Calculated properties

HCOOH* → HCO* + OH* on the Rh(111) surface with 1.3 (Cp) nm⁻² preadsorbed, 1.57 nm² cell by harmonic transition-state theory on rev-vdW-DF2 (remark: this method missed its lab check on clean surfaces' barriers; any barrier to entering the layer is left out) -> log10(sr) at 300 °C, with sr the reactive sticking coefficient without blocking by the layer -1.0
surface reaction Si3H8* → SiH3SiH2SiH2* + H* over IrSi(011), Si-terminated, axes b < a < c, with a preadsorbed F density of 5.1 per nm², 1.57 nm² cell by harmonic transition-state theory on rev-vdW-DF2 (remark: this method missed its lab check on clean surfaces' barriers; any barrier to entering the layer is left out) -> log10(sr) at 300 °C, with sr the reactive sticking coefficient without blocking by the layer 0.0
the reaction HCHO* → HCO* + H* on Ir(111) precovered with 2.9 PF3 per nm², 1.03 nm² cell by harmonic transition-state theory on r²SCAN+rVV10//rev-vdW-DF2 (remark: the same calculation in rev-vdW-DF2 missed its lab check on clean surfaces' barriers; any barrier to entering the layer is left out; the saddle is mainly another motion than the bond's breaking) -> log10(sr) at 300 °C, with sr the reactive sticking coefficient without blocking by the layer 0.0
elementary step RuCl4* → RuCl3* + Cl* on B-covered Ru(0001) with 23.6 preadsorbed B atoms per nm², 1.02 nm² cell by harmonic transition-state theory on r²SCAN+rVV10//rev-vdW-DF2 (remark: the same calculation in rev-vdW-DF2 missed its lab check on clean surfaces' barriers; the layer has a lower arrangement that the search missed; the barrier may be far too high, as the path may not begin at the reactant's lowest pose; the layer rearranges into a higher form than its reference, and a lower one may exist; the search may have missed a lower arrangement of the layer; may be too fast, as any rise to the separated fragments isn't counted; may be bound too weakly, as this method favours another spin) -> log10 of the reactive uptake coefficient per gas-surface collision at T = 300 °C 0.0
the reaction HCl* → Cl* + H* on Ru/Si-terminated CsCl-type RuSi(110) precovered with 8.2 Cl per nm², 0.97 nm² cell by harmonic transition-state theory on optB88-vdW//rev-vdW-DF2 (remark: the same calculation in rev-vdW-DF2 missed its lab check on clean surfaces' barriers; the layer has a lower arrangement that the search missed; the surface itself rearranges; the layer rearranges into a higher form than its reference, and a lower one may exist; the search may have missed a lower arrangement of the layer) -> log10(sr) at 300 °C, with sr the reactive sticking coefficient without blocking by the layer -4.7
Si2Cl6* → SiCl2SiCl3* + Cl* on NbSi2(10-12), Si-terminated, 6.5 CH3 nm⁻² precoverage, 1.53 nm² cell by harmonic transition-state theory on RPBE//rev-vdW-DF2 (remark: the surface itself rearranges; the layer rearranges into a higher form than its reference, and a lower one may exist; may include a further rebuilding of the surface; any barrier to entering the layer is left out; no saddle, and the path may rise further; may be too fast, as any rise to the separated fragments isn't counted) -> log10(sr) at 300 °C, with sr the reactive sticking coefficient without blocking by the layer -36.0
the reaction Si2Cl6* → SiCl2SiCl3* + Cl* on Si-terminated CoSi2(111) precovered with 8.1 Cl per nm², 1.12 nm² cell by harmonic transition-state theory on optB88-vdW//rev-vdW-DF2 (remark: the same calculation in rev-vdW-DF2 missed its lab check on clean surfaces' barriers; the saddle has no imaginary mode on a rigid slab; the surface itself rearranges; the layer rearranges into a higher form than its reference, and a lower one may exist; the saddle is mainly another motion than the bond's breaking; may be too fast, as any rise to the separated fragments isn't counted) -> log10(sr) at 300 °C, with sr the reactive sticking coefficient without blocking by the layer -33.6
reaction Mo(CH2CHCH2)Cp(CO)2* → Mo(CH2CHCH2)(CO)2* + (Cp)* on Mo(110) precovered with 1.1 (Cp) per nm², 1.75 nm² cell by harmonic transition-state theory on rev-vdW-DF2 (remark: this method missed its lab check on clean surfaces' barriers; the saddle has no imaginary mode on a rigid slab; a lower path may have been missed; DFT didn't follow the whole path; may be too fast, as any rise to the separated fragments isn't counted) -> log10(sr) at 300 °C, with sr the reactive sticking coefficient without blocking by the layer 0.0
reaction SiH3N(CH3)2* → N(CH3)2* + SiH3* on Co/Si-terminated CoSi(100) precovered with 2.6 acac per nm², 1.56 nm² cell, acac: acetylacetonate by harmonic transition-state theory on r²SCAN+rVV10//rev-vdW-DF2 (remark: the same calculation in rev-vdW-DF2 missed its lab check on clean surfaces' barriers; the energy of spin polarization is rev-vdW-DF2's; only an estimate, as no saddle converged; the slab's lower magnetic state isn't used; may be too fast, as any rise to the separated fragments isn't counted) -> log10(sr) at 300 °C, with sr the reactive sticking coefficient without blocking by the layer -15.3
reaction Cu(hfac)(cod)* → Cu(hfac)* + cod* on Al-terminated θ-CuAl2(001) precovered with 3.8 C2H5 per nm², 1.83 nm² cell, cod: 1,5-cyclooctadiene, hfac: hexafluoroacetylacetonate by harmonic transition-state theory on optB88-vdW//rev-vdW-DF2 (remark: the same calculation in rev-vdW-DF2 missed its lab check on clean surfaces' barriers; the surface itself rearranges; the layer rearranges into a higher form than its reference, and a lower one may exist; may be too fast, as any rise to the separated fragments isn't counted; further bonds break past the saddle) -> log10(sr) at 300 °C, with sr the reactive sticking coefficient without blocking by the layer 0.0
reaction Mo((CH3)3CN)2(N(CH3)2)2* → Mo((CH3)3CN)2(CH3NCH2)(N(CH3)2)* + H* on Si-terminated tetragonal MoSi2(112) precovered with 3.6 I per nm², 1.65 nm² cell by harmonic transition-state theory on r²SCAN+rVV10//rev-vdW-DF2 (remark: the same calculation in rev-vdW-DF2 missed its lab check on clean surfaces' barriers; any barrier to entering the layer is left out; may be too fast, as any rise to the separated fragments isn't counted) -> log10(sr) at 300 °C, with sr the reactive sticking coefficient without blocking by the layer 0.0
reaction Ti(CH3)2Cp2* → Ti(CH3)2(Cp)* + (Cp)* on Si-terminated C54-TiSi2(111) precovered with 8.8 Si per nm², 1.82 nm² cell by harmonic transition-state theory on optB88-vdW//rev-vdW-DF2 (remark: the same calculation in rev-vdW-DF2 missed its lab check on clean surfaces' barriers; the search may have missed a lower arrangement of the layer; may be too fast, as any rise to the separated fragments isn't counted) -> log10 of the reactive uptake coefficient per gas-surface collision at T = 300 °C -8.9
surface Al(CH3)3 splitting into Al(CH3)2 and CH3, all adsorbed, on Al/Co-terminated CoAl(110) precovered with 6.6 Cl per nm², 0.91 nm² cell by harmonic transition-state theory on r²SCAN+rVV10//rev-vdW-DF2 (remark: the same calculation in rev-vdW-DF2 missed its lab check on clean surfaces' barriers; the saddle has no imaginary mode on a rigid slab; the energy of spin polarization is rev-vdW-DF2's; the layer rearranges into a higher form than its reference, and a lower one may exist; any barrier to entering the layer is left out; the slab's lower magnetic state isn't used; DFT didn't follow the whole path) -> log10(sr) at 300 °C, with sr the reactive sticking coefficient without blocking by the layer -3.1
reaction Ni(CH2CHCH2)(Cp)* → Ni(CH2CHCH)(Cp)* + H* on Ni-terminated δ-Ni2Si(100) (axes b < a < c) precovered with 5.7 CH3 per nm², 1.05 nm² cell by harmonic transition-state theory on RPBE//rev-vdW-DF2 (remark: the layer rearranges into a higher form than its reference, and a lower one may exist; may be too fast, as any rise to the separated fragments isn't counted) -> log10(sr) at 300 °C, with sr the reactive sticking coefficient without blocking by the layer -25.4
reaction Si2Cl6* → 2 SiCl3* on Ni/Si-terminated NiSi(111) precovered with 7.8 Ni per nm², 1.16 nm² cell by harmonic transition-state theory on optB88-vdW//rev-vdW-DF2 (remark: the same calculation in rev-vdW-DF2 missed its lab check on clean surfaces' barriers; the path may rise further; only an estimate, as no saddle converged; may be too fast, as any rise to the separated fragments isn't counted) -> log10 of the reactive uptake coefficient per gas-surface collision at T = 300 °C 0.0
the reaction Al(C2H5)3* → Al(C2H5)2* + C2H5* on Al/Ni-terminated NiAl(110) precovered with 1.2 iPr-amd per nm², 1.64 nm² cell, iPr-amd: N,N'-diisopropylacetamidinate by harmonic transition-state theory on RPBE//rev-vdW-DF2 (remark: an earlier saddle may be higher; may be too fast, as any rise to the separated fragments isn't counted) -> log10(sr) at 300 °C, with sr the reactive sticking coefficient without blocking by the layer -29.3
AlI3* → AlI2* + I* step on Al/Sc-terminated Al3Sc(111) carrying 2.5 preadsorbed acetylacetonate (acac) ligands per nm², 2.03 nm² cell, acac: acetylacetonate by harmonic transition-state theory on r²SCAN+rVV10//rev-vdW-DF2 (remark: the same calculation in rev-vdW-DF2 missed its lab check on clean surfaces' barriers; the layer rearranges into a higher form than its reference, and a lower one may exist; any barrier to entering the layer is left out; may be too fast, as any rise to the separated fragments isn't counted) -> log10(sr) at 300 °C, with sr the reactive sticking coefficient without blocking by the layer 0.0
elementary step SiCl4* → SiCl3* + Cl* on the Si termination of TaSi2(10-12) at 17.7 nm⁻² Ta precoverage, 1.53 nm² cell by harmonic transition-state theory on rev-vdW-DF2 (remark: this method missed its lab check on clean surfaces' barriers; the layer has a lower arrangement that the search missed; the surface itself rearranges; the path may rise further; only an estimate, as no saddle converged; may be too fast, as any rise to the separated fragments isn't counted; further bonds break past the saddle) -> log10 of the reactive uptake coefficient per gas-surface collision at T = 300 °C 0.0